## monoclinic GdBiO3 (Cm), neutral missing Gd atom (VGd), 30-atom cell
MS1 results
total spin moment per cell: 34 μB
maximum local spin moment: 6.819 μB

## InAl2B2As5 (R3m)
HISS results
calculated VBM–CBM gap: 0.39 eV

## orthorhombic CdIrAlSn (Cmc2_1)
PBEsol results
E_form: -0.30 eV/atom

## TaMo3Se8 (P-6m2)
r²SCAN+D3(BJ) results
electronic DOS in a window of about ±0.4 eV centered on the Fermi energy: 0.200 states/eV per atom

## orthorhombic LaNi2In (Pmma), substitutional Pb impurity at the In site (PbIn), 1 in 8
PBEsol results
electronic DOS in a window of about ±0.4 eV centered on the Fermi energy: 0.660 states/eV per atom

## monoclinic Tb2Mo3Si4(010) (P2_1/c), 3.4 Å film
PBEsol results
electronic DOS in a window of about ±0.2 eV centered on the Fermi energy: 2.101 states/eV per atom
degree of spin polarisation around E_F: -68.94 %
maximum local spin moment: 5.778 μB

## BaCaTe4 (P4/nbm), Na substituting for Ca, 1 in 8
r²SCAN+rVV10 results
energy of substitution: 1.93 eV

## orthorhombic Co2Pd2Ni3(100) (Imm2), 3.9 Å film
r2SCAN results
magnetic moment: 1.06 Bohr magnetons per atom

## chalcopyrite copper indium sulfide (I-42d), substitutional Ti impurity at the Cu site (TiCu), 10% Ti
PBEsol results
remark: doubtful: the moment doesn't fit the electron count, so bands are partly filled on this k-mesh
total spin moment per cell: 2.037 μB
maximum local spin moment: 1.182 μB

## tetragonal WPt9In2 (P4/mmm), substitutional Co impurity at the Pt site (CoPt) (site 3 of 4), 1 in 18
SOGGA results
electronic DOS in a window of about ±0.4 eV centered on the Fermi energy: 0.605 states/eV per atom
degree of spin polarisation around E_F: -17.10 %
maximum local spin moment: 1.390 μB

## tetragonal NaAgGa2Te4 (I-42m)
PET-OMat-S+D3(BJ) (machine-learned potential) results
E_form: -0.32 eV/atom

## hexagonal Hf3IrAl3Si2 (P-62m)
r²SCAN+D3(BJ) results
electronic DOS in a window of about ±0.2 eV centered on the Fermi energy: 0.522 states/eV per atom